Computed values

According to B3LYP-D4/C-PCM, the first intermediate (IM1) of the aqueous Ge(OH)3-OGe(OH)3 + H3PO4 reaction (Ge–O cleavage, GeO2 cluster model) (4 further explicit waters, etchant at 1 mol/L, associative path; at this point: adduct) has a Ge-O distance (bond to the leaving group) of 1.808 Å.
At the B3LYP-D4/C-PCM level, the first transition state in the aqueous cleavage of the Ge-O bond of Ge(OH)F2-OSiH3 (a cluster model of SiGe's oxide) by HF with H3O⁺ (3 further explicit waters, etchant at 1 mol/L, its parts already together, associative path; at this point: Ge-F forms and H transfer) shows a Ge-O distance (bond to the leaving group) of 1.728 Å, a magnitude of the imaginary frequency of 64 cm-1, a Ge-F distance (forming bond) of 2.682 Å and an angle between the forming bond and the bond to the leaving group of 77 degrees.
According to B3LYP-D4/C-PCM, the third transition state in the aqueous cleavage of the Ge-O bond of Ge(GeH3)2(OH)-OGeH3 (a cluster model of germanium's native oxide) by H3PO4 (3 further explicit waters, etchant at 1 mol/L, associative path; at this point: Ge-O breaks and 2 H transfers) has a Ge-O distance (bond to the leaving group) of 2.688 Å and a magnitude of the imaginary frequency of 626 cm-1.
According to B3LYP-D4/C-PCM, the first transition state in the aqueous cleavage of the Ge-O bond of Ge(OH)3-OSiH3 (a cluster model of SiGe's oxide) by F⁻ (6 further explicit waters, etchant at 1 mol/L, associative path; at this point: Ge-F forms) has a Ge-O distance (bond to the leaving group) of 1.811 Å, a magnitude of the imaginary frequency of 126 cm-1, a Ge-F distance (forming bond) of 2.492 Å and an angle between the forming bond and the bond to the leaving group of 172 degrees.
At the B3LYP-D4/C-PCM level, the second transition state in the aqueous cleavage of the Ge-O bond of Ge(OH)3-OH by F⁻ (3 further explicit waters, etchant at 1 mol/L, associative path; at this point: Ge-O breaks and 2 H transfers) shows a Ge-O distance (bond to the leaving group) of 2.767 Å and a magnitude of the imaginary frequency of 87 cm-1.
According to B3LYP-D4/C-PCM, the first transition state for cleavage of the Ge–O bond in the GeO2 cluster model Ge(OGeH3)(OH)2-OGeH3 by OH⁻ in aqueous solution (3 further explicit waters, etchant at 1 mol/L, associative path; at this point: Ge-O forms and H transfer) has a Ge-O distance (bond to the leaving group) of 1.792 Å, a magnitude of the imaginary frequency of 79 cm-1, a Ge-O distance (forming bond) of 2.325 Å and an angle between the forming bond and the bond to the leaving group of 82 degrees.
At the B3LYP-D4/C-PCM level, the second transition state in the aqueous cleavage of the Ge-O bond of Ge(OH)3-OSiH3 (a cluster model of SiGe's oxide) by water (4 further explicit waters, in pure water, associative path; at this point: 2 H transfers) shows a Ge-O distance (bond to the leaving group) of 1.888 Å and a magnitude of the imaginary frequency of 494 cm-1.
According to B3LYP-D4/C-PCM, the transition state in the aqueous cleavage of the Ge-O bond of Ge(SiH3)3-OH (a cluster model of SiGe) by HF (3 further explicit waters, etchant at 1 mol/L, direct path with no adduct; at this point: Ge-F forms, Ge-O breaks and 4 H transfers) has a Ge-O distance (bond to the leaving group) of 1.896 Å, a magnitude of the imaginary frequency of 557 cm-1, a Ge-F distance (forming bond) of 2.884 Å and an angle between the forming bond and the bond to the leaving group of 144 degrees.
According to B3LYP-D4/C-PCM, transition state 2 for aqueous-phase rupture of the Ge–O bond by H₂O in a GeH(SiH3)2-OH cluster representing SiGe (3 further explicit waters, in pure water, associative path; at this point: Ge-O breaks and 2 H transfers) has a Ge-O distance (bond to the leaving group) of 2.280 Å and a magnitude of the imaginary frequency of 252 cm-1.
At the B3LYP-D4/C-PCM level, the transition state in the aqueous cleavage of the Ge-O bond of Ge(SiH3)3-OH (a cluster model of SiGe) by H3PO4 (3 further explicit waters, etchant at 1 mol/L, direct path with no adduct; at this point: Ge-O forms, Ge-O breaks and 2 H transfers) shows a Ge-O distance (bond to the leaving group) of 1.916 Å, a magnitude of the imaginary frequency of 523 cm-1, a Ge-O distance (forming bond) of 2.683 Å and an angle between the forming bond and the bond to the leaving group of 176 degrees.
According to DFT-r2SCAN, the substitutional-interstitial Ge-O pair (Ge on the Cu site) in Cu (copper) in Fm-3m (108-atom host supercell) has a Ge-O distance (in the most stable configuration found) of 4.02 Å.
According to B3LYP-D4/C-PCM, the fourth transition state in the aqueous cleavage of the Ge-O bond of Ge(OH)3-OSiH3 (a cluster model of SiGe's oxide) by water (2 further explicit waters, in pure water, associative path; at this point: Ge-O breaks) has a Ge-O distance (bond to the leaving group) of 2.453 Å and a magnitude of the imaginary frequency of 63 cm-1.